Relaxed structures from a DFT study of Hf on Al's site next to Y on Al's site in Al2O3 (R-3c)

They can include metastable forms and reference structures, such as a clean host or a free molecule. Learned potentials proposed many of the starting structures, and made any amorphous part.

A periodic cell (Al74HfO114Y, charge +1), relaxed in HSE06:
190
Lattice="4.7529 10.9763 -4.3267 7.1293 -9.6043 -4.3267 -11.8822 -1.372 -4.3267" pbc="T T T"
O -0.734 -1.492 -11.913
O 1.651 0.117 -11.886
O -0.897 1.371 -11.884
Al -0.002 -0.027 -11.07
Al -0.007 -2.765 -10.591
Al -2.372 1.379 -10.578
Al 2.376 1.372 -10.58
O -4.02 -1.267 -9.75
O 0.705 -1.283 -9.784
O 5.512 1.252 -9.784
O 0.912 4.147 -9.784
O -1.645 -5.375 -9.731
O -3.828 -4.121 -9.746
O 0.917 -4.13 -9.74
O -1.652 -2.865 -9.745
O 3.099 -2.868 -9.74
O 5.49 -1.261 -9.744
O -1.461 -0.008 -9.744
O 3.271 0.027 -9.651
O -4.007 1.26 -9.724
O 0.764 1.27 -9.651
O 3.094 2.819 -9.651
O -1.657 2.866 -9.74
O -3.833 4.115 -9.728
O -1.659 5.387 -9.74
Al -4.757 -5.48 -8.895
Al -0.003 -5.489 -8.888
Al -2.399 -1.396 -8.906
Al 2.338 -1.438 -8.907
Al 7.161 -1.379 -8.906
Al -4.738 2.741 -8.883
Al 4.829 2.744 -8.907
Al -0.038 2.811 -8.907
Al -2.376 6.863 -8.888
Al -4.752 -8.223 -8.394
Al 2.375 -4.162 -8.41
Al -2.379 -4.121 -8.422
Al 4.836 -0.053 -8.445
Al -4.742 0.006 -8.413
Al -0.088 -0.046 -8.445
Al 9.511 0 -8.422
Al -2.416 4.141 -8.41
Al 2.381 4.216 -8.445
Al -4.762 8.228 -8.394
O -0.927 -9.605 -7.559
O -3.101 -8.349 -7.559
O -0.741 -6.769 -7.557
O -5.485 -6.742 -7.572
O -3.302 -5.478 -7.587
O 1.446 -5.518 -7.573
O -5.488 -4.23 -7.576
O -0.735 -4.247 -7.574
O 4.023 -4.232 -7.568
O 1.652 -2.743 -7.552
O -3.117 -2.646 -7.585
O 6.405 -2.632 -7.581
O -5.642 -1.396 -7.581
O -0.966 -1.408 -7.586
O 3.824 -1.378 -7.579
O 8.603 -1.376 -7.585
O 1.475 -0.411 -7.602
O -3.105 -0.115 -7.581
O 6.455 -0.132 -7.586
O -5.465 1.492 -7.563
O -0.729 1.493 -7.579
O 4.371 1.483 -7.602
O 8.798 1.487 -7.574
O -3.3 2.748 -7.568
O 6.303 2.802 -7.552
O 1.283 3.044 -7.602
O -5.474 4.005 -7.562
O 4.034 4.001 -7.579
O 8.808 4.011 -7.573
O -0.825 4.057 -7.552
O -7.852 5.595 -7.576
O -3.125 5.623 -7.573
O 1.64 5.657 -7.586
O -5.677 6.853 -7.572
O -0.934 6.876 -7.574
O -3.115 8.143 -7.557
Y 2.376 1.372 -7.166
Al -7.123 -6.854 -6.725
Al 2.378 -6.869 -6.726
Al -2.399 -6.845 -6.743
Al -4.746 -2.757 -6.735
Al -0.014 -2.766 -6.739
Al 4.762 -2.751 -6.736
Al 9.513 -2.732 -6.735
Al -7.083 1.415 -6.689
Al -2.387 1.368 -6.736
Al 7.155 1.371 -6.739
Al -4.761 5.491 -6.725
Al -0.012 5.512 -6.739
Al 4.755 5.5 -6.736
Al -2.352 9.616 -6.743
Al 2.398 -9.599 -6.265
Al -4.768 -5.472 -6.265
Al 0.004 -5.496 -6.251
Al -2.397 -1.385 -6.27
Al 7.151 -1.383 -6.27
Al -2.385 6.861 -6.251
Al 2.375 6.885 -6.27
Al 4.738 -5.48 -6.244
Al 2.361 -1.466 -6.25
Al -7.096 -1.379 -6.228
Al -9.517 2.777 -6.228
Al -4.739 2.752 -6.244
Al -0.074 2.805 -6.25
Al 4.842 2.778 -6.249
Al 7.129 6.844 -6.244
O 3.118 -8.117 -5.413
O 0.934 -6.858 -5.413
O 5.67 -6.858 -5.399
O -1.653 -5.591 -5.418
O 3.104 -5.598 -5.402
O 7.85 -5.595 -5.384
O -8.778 -4.009 -5.399
O -4.032 -3.997 -5.418
O 0.718 -4.02 -5.398
O 5.479 -4.01 -5.407
O 3.305 -2.772 -5.396
O -6.209 -2.748 -5.404
O -1.464 -2.745 -5.423
O -8.778 -1.476 -5.421
O -4.031 -1.484 -5.419
O 0.713 -1.51 -5.393
O 5.507 -1.514 -5.424
O 3.172 0.008 -5.421
O -6.394 0.116 -5.384
O -1.689 0.104 -5.424
O -8.592 1.369 -5.421
O -3.836 1.376 -5.407
O 0.797 1.365 -5.421
O 5.704 1.372 -5.393
O -6.398 2.635 -5.399
O -1.677 2.64 -5.396
O 3.16 2.743 -5.421
O -4.024 4.228 -5.402
O 5.501 4.248 -5.396
O 0.712 4.254 -5.393
O -1.464 5.504 -5.398
O 3.31 5.527 -5.424
O 0.73 6.756 -5.423
O 5.486 6.75 -5.407
O 3.106 8.35 -5.419
O 0.931 9.606 -5.419
Al 4.755 -8.234 -4.561
Al -2.386 -4.085 -4.579
Al 2.366 -4.127 -4.556
Al 4.843 -0.059 -4.584
Al -9.506 0 -4.561
Al -4.744 0 -4.569
Al -0.096 -0.049 -4.584
Al -2.381 4.131 -4.556
Al 2.382 4.224 -4.584
Al 4.748 8.225 -4.569
Al 2.417 -6.838 -4.083
Al 0 -2.757 -4.086
Al 4.747 -2.765 -4.083
Al -4.756 -2.74 -4.095
Al -7.122 1.367 -4.067
Al -2.392 1.388 -4.083
Hf 2.376 1.372 -4.053
Al -0.011 5.495 -4.086
Al 4.774 5.493 -4.083
O -0.923 -4.113 -3.254
O -3.11 -2.837 -3.258
O -5.47 -1.262 -3.26
O -0.765 -1.276 -3.255
O 1.653 5.416 -3.255
O 1.653 -5.376 -3.242
O 3.828 -4.122 -3.236
O 1.648 -2.873 -3.236
O 4.034 -1.261 -3.237
O 1.384 -0.129 -3.204
O -3.296 0.007 -3.249
O -5.473 1.261 -3.245
O -0.732 1.253 -3.237
O 4.173 1.263 -3.204
O -3.108 2.861 -3.236
O 1.573 2.982 -3.204
O -0.936 4.126 -3.236
O 3.828 4.124 -3.237
Al -2.391 -1.371 -2.409
Al 2.39 -1.434 -2.363
Al -0.061 2.763 -2.363
Al -0.023 -0.026 -1.901
O 0.921 -1.381 -1.057
O -1.652 -0.109 -1.077
O 0.734 1.479 -1.094

A periodic cell (Al74HfO114Y, net moment 1 μB), relaxed in HSE06:
190
Lattice="4.7529 10.9763 -4.3267 7.1293 -9.6043 -4.3267 -11.8822 -1.372 -4.3267" pbc="T T T"
O -0.734 -1.487 -11.909
O 1.651 0.116 -11.898
O -0.905 1.371 -11.893
Al 0.003 -0.016 -11.069
Al -0.003 -2.758 -10.59
Al -2.371 1.376 -10.579
Al 2.376 1.372 -10.579
O -4.014 -1.267 -9.751
O 0.711 -1.282 -9.784
O 5.508 1.257 -9.784
O 0.91 4.142 -9.784
O -1.648 -5.37 -9.728
O -3.825 -4.117 -9.74
O 0.916 -4.128 -9.739
O -1.649 -2.861 -9.743
O 3.099 -2.866 -9.742
O 5.491 -1.261 -9.745
O -1.462 -0.009 -9.745
O 3.289 0.01 -9.699
O -4.005 1.261 -9.725
O 0.741 1.262 -9.699
O 3.099 2.843 -9.699
O -1.655 2.865 -9.742
O -3.828 4.118 -9.728
O -1.657 5.387 -9.739
Al -4.754 -5.48 -8.893
Al -0.003 -5.492 -8.891
Al -2.391 -1.39 -8.903
Al 2.349 -1.418 -8.912
Al 7.152 -1.376 -8.903
Al -4.732 2.744 -8.882
Al 4.805 2.744 -8.912
Al -0.026 2.79 -8.912
Al -2.379 6.865 -8.891
Al -4.751 -8.223 -8.402
Al 2.373 -4.155 -8.411
Al -2.376 -4.122 -8.419
Al -4.744 0.004 -8.415
Al -0.065 -0.035 -8.444
Al 4.815 -0.038 -8.444
Al 9.511 0.004 -8.419
Al -2.409 4.139 -8.411
Al 2.378 4.19 -8.444
Al -4.762 8.23 -8.402
O -0.926 -9.605 -7.571
O -3.101 -8.348 -7.571
O -0.737 -6.762 -7.566
O -5.485 -6.745 -7.57
O -3.298 -5.481 -7.583
O 1.447 -5.513 -7.573
O -5.483 -4.237 -7.572
O -0.732 -4.243 -7.574
O 4.022 -4.232 -7.569
O 1.65 -2.736 -7.553
O -3.109 -2.647 -7.581
O 6.408 -2.633 -7.58
O -5.619 -1.409 -7.583
O -0.959 -1.399 -7.585
O 3.833 -1.39 -7.59
O 8.6 -1.369 -7.581
O 1.51 -0.38 -7.619
O -3.108 -0.117 -7.58
O 6.444 -0.13 -7.585
O -5.461 1.495 -7.567
O -0.745 1.492 -7.59
O 4.327 1.498 -7.619
O 8.793 1.488 -7.574
O -3.3 2.749 -7.569
O 6.298 2.797 -7.553
O 1.292 2.999 -7.619
O -5.47 4.01 -7.562
O 4.04 4.015 -7.59
O 8.804 4.01 -7.573
O -0.819 4.056 -7.553
O -7.848 5.603 -7.572
O -3.122 5.619 -7.573
O 1.644 5.646 -7.585
O -5.675 6.855 -7.57
O -0.932 6.872 -7.574
O -3.112 8.135 -7.566
Y 2.376 1.372 -6.9
Al -7.121 -6.858 -6.725
Al -2.392 -6.855 -6.742
Al 2.374 -6.868 -6.725
Al -4.741 -2.763 -6.731
Al -0.015 -2.76 -6.738
Al 4.768 -2.753 -6.734
Al 9.516 -2.724 -6.731
Al -7.09 1.403 -6.703
Al -2.392 1.364 -6.734
Al 7.151 1.368 -6.738
Al -4.759 5.495 -6.725
Al -0.007 5.509 -6.738
Al 4.753 5.506 -6.734
Al -2.364 9.615 -6.742
Al 2.39 -9.599 -6.264
Al -4.764 -5.478 -6.263
Al 0 -5.495 -6.252
Al 2.369 -1.487 -6.253
Al -2.397 -1.386 -6.266
Al 7.151 -1.382 -6.266
Al -0.097 2.808 -6.253
Al 4.856 2.796 -6.253
Al -2.383 6.863 -6.252
Al 2.374 6.884 -6.266
Al 4.74 -5.483 -6.245
Al -7.099 -1.377 -6.232
Al -9.517 2.774 -6.232
Al -4.743 2.752 -6.245
Al 7.131 6.847 -6.245
O 3.117 -8.119 -5.412
O 0.932 -6.859 -5.415
O 5.669 -6.853 -5.399
O -1.654 -5.59 -5.418
O 3.103 -5.604 -5.402
O 7.849 -5.588 -5.38
O -8.782 -4.012 -5.399
O -4.03 -4.002 -5.416
O 0.718 -4.022 -5.398
O 5.485 -4.016 -5.407
O -1.467 -2.751 -5.425
O 3.31 -2.799 -5.402
O -6.204 -2.748 -5.401
O -8.779 -1.484 -5.422
O -4.029 -1.489 -5.413
O 0.706 -1.513 -5.405
O 5.519 -1.525 -5.415
O 3.211 -0.105 -5.377
O -6.388 0.113 -5.38
O -1.704 0.099 -5.415
O -8.584 1.372 -5.422
O -3.844 1.374 -5.407
O 0.68 1.387 -5.377
O 5.71 1.368 -5.405
O -6.394 2.633 -5.399
O -1.703 2.649 -5.402
O 3.237 2.834 -5.377
O -4.029 4.231 -5.402
O 0.713 4.261 -5.405
O 5.521 4.267 -5.402
O -1.467 5.506 -5.398
O 3.314 5.543 -5.415
O 0.727 6.762 -5.425
O 5.488 6.758 -5.407
O 3.101 8.35 -5.413
O 0.925 9.608 -5.416
Al 4.757 -8.233 -4.564
Al -2.385 -4.094 -4.576
Al 2.366 -4.134 -4.555
Al 4.848 -0.065 -4.561
Al -9.506 0 -4.581
Al -4.746 -0.003 -4.566
Al -0.104 -0.05 -4.562
Al -2.387 4.135 -4.555
Al 2.385 4.231 -4.562
Al 4.746 8.228 -4.566
Al 2.412 -6.844 -4.085
Al -0.002 -2.754 -4.088
Al 4.749 -2.77 -4.081
Al -4.759 -2.741 -4.093
Al -7.123 1.366 -4.076
Al -2.397 1.389 -4.081
Hf 2.376 1.372 -4.075
Al -0.008 5.495 -4.088
Al 4.777 5.498 -4.081
O -0.924 -4.11 -3.253
O -3.115 -2.844 -3.254
O -5.474 -1.264 -3.256
O -0.788 -1.289 -3.257
O 1.653 5.443 -3.256
O 1.653 -5.377 -3.243
O 3.831 -4.128 -3.235
O 1.649 -2.878 -3.24
O 4.049 -1.285 -3.212
O 1.343 -0.162 -3.214
O -3.305 0.006 -3.245
O 4.221 1.244 -3.213
O -5.476 1.263 -3.243
O -0.761 1.252 -3.212
O -3.115 2.863 -3.235
O 1.564 3.034 -3.213
O -0.941 4.127 -3.24
O 3.841 4.149 -3.212
Al -2.399 -1.373 -2.405
Al 2.382 -1.422 -2.376
Al -0.046 2.763 -2.376
Al -0.02 -0.024 -1.906
O 0.915 -1.384 -1.053
O -1.655 -0.113 -1.074
O 0.727 1.484 -1.095

A periodic cell (Al74HfO114Y, charge -1), relaxed in HSE06:
190
Lattice="4.7529 10.9763 -4.3267 7.1293 -9.6043 -4.3267 -11.8822 -1.372 -4.3267" pbc="T T T"
O -0.737 -1.474 -11.888
O 1.666 0.116 -11.861
O -0.904 1.378 -11.898
Al 0.012 0.008 -11.052
Al -0.003 -2.722 -10.579
Al -2.372 1.368 -10.575
Al 2.391 1.34 -10.497
O -1.672 -5.316 -9.761
O -3.846 -4.098 -9.729
O 0.923 -4.081 -9.737
O 3.111 -2.863 -9.738
O -1.652 -2.83 -9.747
O -4.004 -1.25 -9.749
O 0.726 -1.257 -9.722
O 5.487 -1.304 -9.716
O -1.448 0.008 -9.733
O -4.013 1.262 -9.742
O 0.728 1.264 -9.716
O -1.644 2.839 -9.731
O -3.826 4.103 -9.745
O 0.897 4.125 -9.734
O -1.651 5.331 -9.726
O 3.294 -0.069 -9.619
O 5.603 1.202 -9.577
O 3.045 2.899 -9.643
Al -4.765 -5.478 -8.887
Al -0.02 -5.44 -8.918
Al -2.373 -1.359 -8.898
Al 2.367 -1.405 -8.857
Al 7.136 -1.378 -8.872
Al -4.752 2.747 -8.913
Al 0.001 2.748 -8.885
Al 4.747 2.716 -8.899
Al -2.389 6.783 -8.867
Al -4.726 -8.224 -8.417
Al -2.383 -4.109 -8.418
Al 2.375 -4.131 -8.413
Al -4.751 -0.001 -8.419
Al 0.003 0.003 -8.406
Al 9.503 0.011 -8.411
Al -2.372 4.09 -8.415
Al 2.382 4.119 -8.387
Al -4.831 8.217 -8.426
Al 4.749 -0.014 -8.346
O -3.047 -8.34 -7.593
O -5.476 -6.758 -7.571
O -0.837 -6.615 -7.556
O -3.32 -5.474 -7.576
O 1.445 -5.501 -7.577
O -5.493 -4.243 -7.577
O -0.727 -4.182 -7.591
O 4.02 -4.235 -7.569
O -3.09 -2.628 -7.579
O 1.652 -2.643 -7.573
O 6.396 -2.639 -7.561
O -5.614 -1.406 -7.637
O -0.92 -1.363 -7.572
O 8.581 -1.359 -7.574
O -3.101 -0.101 -7.568
O -5.467 1.538 -7.637
O -0.727 1.485 -7.57
O 4.022 1.484 -7.554
O 8.783 1.487 -7.571
O -3.286 2.748 -7.569
O 1.44 2.748 -7.559
O 6.213 2.751 -7.552
O -5.461 4.04 -7.613
O -0.732 3.999 -7.568
O 4.034 4.008 -7.566
O 8.788 4.003 -7.565
O -7.865 5.614 -7.586
O -3.104 5.587 -7.563
O 1.643 5.595 -7.561
O -5.691 6.857 -7.568
O -3.108 8.147 -7.623
O 3.834 -1.395 -7.529
O 1.637 -0.121 -7.548
O 6.405 -0.139 -7.531
O -0.921 6.826 -7.524
O -0.778 -9.535 -6.958
Al -4.733 -2.766 -6.754
Al -7.139 1.503 -6.842
Al -7.122 -6.871 -6.731
Al 2.394 -6.853 -6.714
Al -2.426 -6.839 -6.691
Al 4.752 -2.758 -6.712
Al 0.004 -2.735 -6.738
Al 9.501 -2.701 -6.732
Al -2.364 1.38 -6.726
Al 2.372 1.37 -6.727
Al 7.131 1.372 -6.724
Al -4.764 5.493 -6.729
Al 0.002 5.471 -6.716
Al 4.748 5.486 -6.747
Al -2.345 9.531 -6.617
Al -0.021 -5.485 -6.259
Al -2.371 -1.371 -6.259
Al 4.755 2.745 -6.251
Al -9.569 2.846 -6.322
Al -4.748 2.755 -6.262
Al 7.131 6.839 -6.255
Al 2.356 6.857 -6.258
Al 2.405 -9.599 -6.201
Al -4.763 -5.478 -6.245
Al 4.756 -5.49 -6.245
Al 2.389 -1.372 -6.228
Al 7.111 -1.362 -6.226
Al 0.008 2.746 -6.25
Al -2.369 6.825 -6.235
Y -7.186 -1.316 -5.895
O -8.66 1.53 -5.609
O -9.202 -1.612 -5.483
O -6.071 0.402 -5.526
O -6.42 2.788 -5.518
O 3.134 -8.114 -5.374
O 0.91 -6.886 -5.429
O 5.672 -6.852 -5.404
O -1.649 -5.589 -5.386
O 3.099 -5.609 -5.41
O 7.837 -5.573 -5.423
O -8.785 -4.039 -5.409
O -3.952 -4.039 -5.421
O 0.718 -4.017 -5.421
O 5.47 -4.01 -5.404
O -6.064 -2.999 -5.364
O 3.279 -2.778 -5.42
O -1.451 -2.739 -5.414
O -4.016 -1.497 -5.409
O 0.73 -1.496 -5.414
O 5.465 -1.495 -5.398
O -1.635 0.112 -5.418
O 3.101 0.123 -5.409
O -3.752 1.422 -5.397
O 0.914 1.373 -5.419
O 5.678 1.371 -5.412
O -1.617 2.648 -5.398
O 3.086 2.653 -5.446
O -4.022 4.233 -5.408
O 0.723 4.242 -5.419
O 5.483 4.239 -5.428
O -1.46 5.472 -5.392
O 3.289 5.509 -5.443
O 0.718 6.748 -5.401
O 5.473 6.741 -5.425
O 3.066 8.33 -5.407
O 0.924 9.591 -5.412
Al -9.519 -0.024 -4.683
Al 4.774 -8.224 -4.557
Al -2.356 -4.122 -4.569
Al 2.363 -4.136 -4.576
Al 0.002 -0.005 -4.578
Al -2.378 4.111 -4.557
Al 2.379 4.135 -4.612
Al 4.701 8.203 -4.572
Al -4.61 0.031 -4.545
Al 4.748 0.001 -4.512
Al 2.381 -6.88 -4.078
Al -4.737 -2.802 -4.081
Al -0.017 -2.75 -4.105
Al 4.727 -2.746 -4.087
Hf -7.247 1.223 -4.068
Al -2.339 1.393 -4.083
Al 2.361 1.398 -4.107
Al -0.015 5.494 -4.086
Al 4.769 5.519 -4.124
O 1.647 -5.392 -3.257
O -0.925 -4.113 -3.255
O 1.62 -2.9 -3.269
O -5.513 -1.272 -3.292
O -0.742 -1.269 -3.267
O 3.935 -1.302 -3.315
O 1.412 -0.003 -3.293
O 4.013 1.364 -3.321
O 1.606 2.894 -3.304
O 3.81 4.194 -3.344
O 1.631 5.423 -3.262
O 3.826 -4.134 -3.247
O -3.105 -2.867 -3.242
O -3.237 -0.022 -3.248
O -5.328 1.222 -3.178
O -0.728 1.263 -3.243
O -3.087 2.862 -3.235
O -0.924 4.124 -3.24
Al 2.297 -1.423 -2.474
Al -2.364 -1.391 -2.4
Al -0.005 2.75 -2.411
Al -0.012 -0.016 -1.929
O 0.778 -1.468 -1.119
O -1.655 -0.113 -1.078
O 0.694 1.503 -1.101

A periodic cell (Al74HfO114Y, charge +1), relaxed in DD-r2SCAN (32.2% exact exchange):
190
Lattice="4.7188 10.8976 -4.2966 7.0782 -9.5354 -4.2966 -11.797 -1.3622 -4.2966" pbc="T T T"
O -0.73 -1.482 -11.829
O 1.638 0.116 -11.8
O -0.888 1.361 -11.798
Al -0.003 -0.029 -10.99
Al -0.007 -2.747 -10.517
Al -2.354 1.37 -10.503
Al 2.359 1.362 -10.506
O -1.633 -5.338 -9.661
O -3.802 -4.092 -9.676
O 0.909 -4.101 -9.67
O -1.64 -2.844 -9.676
O 3.077 -2.847 -9.671
O -3.99 -1.259 -9.68
O 0.7 -1.276 -9.715
O 5.45 -1.253 -9.675
O -1.451 -0.008 -9.675
O 5.473 1.244 -9.715
O -3.977 1.252 -9.655
O -1.645 2.845 -9.671
O -3.807 4.086 -9.659
O 0.904 4.118 -9.715
O -1.647 5.349 -9.67
O 3.244 0.029 -9.575
O 0.762 1.262 -9.575
O 3.07 2.795 -9.575
Al -0.004 -5.45 -8.824
Al -4.724 -5.441 -8.831
Al -2.382 -1.387 -8.841
Al 2.319 -1.431 -8.841
Al 7.11 -1.369 -8.841
Al -4.705 2.721 -8.819
Al 4.797 2.724 -8.841
Al -0.04 2.793 -8.841
Al -2.36 6.814 -8.824
Al -2.362 -4.092 -8.362
Al 2.358 -4.135 -8.351
Al 4.804 -0.054 -8.384
Al -4.707 0.006 -8.353
Al -0.09 -0.048 -8.384
Al 9.442 0 -8.362
Al -2.401 4.111 -8.351
Al 2.362 4.187 -8.384
Al -4.718 -8.164 -8.335
Al -4.728 8.169 -8.335
O -0.92 -9.536 -7.503
O -3.079 -8.288 -7.503
O -5.447 -6.694 -7.517
O -0.738 -6.723 -7.502
O 1.436 -5.48 -7.519
O -3.278 -5.439 -7.532
O -5.45 -4.199 -7.521
O -0.731 -4.217 -7.519
O 3.994 -4.201 -7.514
O 1.639 -2.728 -7.497
O -3.096 -2.629 -7.53
O 6.358 -2.613 -7.527
O -5.6 -1.387 -7.527
O -0.96 -1.4 -7.531
O 3.797 -1.368 -7.525
O 8.542 -1.367 -7.53
O 1.458 -0.416 -7.544
O -3.083 -0.114 -7.527
O 6.41 -0.131 -7.531
O -5.426 1.48 -7.508
O -0.725 1.482 -7.525
O 4.349 1.471 -7.544
O 8.735 1.476 -7.519
O -3.277 2.728 -7.514
O 6.261 2.784 -7.497
O 1.269 3.031 -7.544
O -5.436 3.976 -7.508
O -0.824 4.03 -7.497
O 4.004 3.973 -7.525
O 8.746 3.983 -7.519
O -7.796 5.553 -7.521
O -3.105 5.582 -7.519
O 1.626 5.617 -7.531
O -5.637 6.804 -7.517
O -0.928 6.827 -7.519
O -3.095 8.086 -7.502
Y 2.359 1.362 -7.138
Al -7.072 -6.805 -6.676
Al -2.383 -6.795 -6.693
Al 2.361 -6.82 -6.676
Al -4.713 -2.737 -6.686
Al -0.015 -2.748 -6.689
Al 4.727 -2.732 -6.687
Al 9.445 -2.713 -6.686
Al -2.371 1.358 -6.687
Al 7.105 1.361 -6.689
Al -4.728 5.451 -6.676
Al -0.014 5.473 -6.689
Al 4.72 5.46 -6.687
Al -2.334 9.547 -6.693
Al -7.032 1.404 -6.641
Al 2.381 -9.531 -6.22
Al 0.003 -5.458 -6.207
Al -4.735 -5.432 -6.22
Al 4.704 -5.441 -6.2
Al 2.342 -1.456 -6.205
Al -7.045 -1.369 -6.185
Al -2.381 -1.376 -6.226
Al 7.1 -1.374 -6.226
Al -4.705 2.732 -6.2
Al -9.449 2.757 -6.185
Al -0.074 2.785 -6.205
Al 4.808 2.757 -6.205
Al -2.369 6.812 -6.207
Al 2.358 6.835 -6.226
Al 7.078 6.795 -6.2
O 3.096 -8.06 -5.374
O 0.926 -6.809 -5.374
O 5.629 -6.809 -5.359
O -1.641 -5.551 -5.378
O 3.082 -5.558 -5.363
O -8.715 -3.98 -5.359
O -4.003 -3.969 -5.379
O 0.712 -3.993 -5.358
O 5.44 -3.983 -5.368
O 3.28 -2.753 -5.357
O -6.166 -2.728 -5.365
O -1.455 -2.727 -5.384
O -8.715 -1.464 -5.382
O -4.003 -1.474 -5.38
O 0.707 -1.501 -5.353
O 5.468 -1.503 -5.384
O 3.153 0.006 -5.387
O -1.677 0.102 -5.384
O -8.532 1.358 -5.382
O -3.81 1.366 -5.368
O 0.788 1.353 -5.387
O 5.665 1.363 -5.353
O -6.353 2.616 -5.359
O -1.665 2.622 -5.357
O 3.136 2.727 -5.387
O -3.995 4.196 -5.363
O 0.705 4.224 -5.353
O 5.462 4.217 -5.357
O -1.456 5.466 -5.358
O 3.285 5.487 -5.384
O 0.725 6.709 -5.384
O 5.447 6.703 -5.368
O 3.084 8.289 -5.38
O 0.923 9.537 -5.379
O 7.793 -5.554 -5.344
O -6.348 0.114 -5.345
Al -0.096 -0.051 -4.551
Al 4.81 -0.058 -4.551
Al 2.363 4.194 -4.551
Al 4.721 -8.175 -4.527
Al -2.37 -4.056 -4.544
Al 2.349 -4.098 -4.522
Al -9.438 0 -4.526
Al -4.71 -0.001 -4.534
Al -2.364 4.101 -4.522
Al 4.713 8.165 -4.534
Al 2.401 -6.788 -4.054
Al -4.722 -2.72 -4.065
Al -0.001 -2.738 -4.056
Al 4.712 -2.745 -4.054
Al -2.374 1.378 -4.054
Al -0.012 5.456 -4.056
Al 4.739 5.453 -4.054
Al -7.071 1.356 -4.038
Hf 2.359 1.362 -4.029
O 1.641 -5.338 -3.217
O -0.917 -4.085 -3.23
O 3.801 -4.092 -3.211
O 1.635 -2.853 -3.211
O -3.088 -2.816 -3.234
O -5.431 -1.253 -3.235
O -0.761 -1.269 -3.23
O 4.003 -1.252 -3.214
O 1.372 -0.131 -3.181
O -3.271 0.007 -3.224
O -0.727 1.245 -3.214
O -5.434 1.252 -3.221
O 4.146 1.254 -3.181
O -3.086 2.84 -3.211
O 1.559 2.963 -3.181
O -0.929 4.096 -3.211
O 3.8 4.093 -3.214
O 1.641 5.379 -3.23
Al -2.374 -1.362 -2.389
Al 2.372 -1.424 -2.344
Al -0.06 2.743 -2.344
Al -0.023 -0.026 -1.888
O -1.64 -0.108 -1.068
O 0.73 1.468 -1.086
O 0.912 -1.371 -1.048
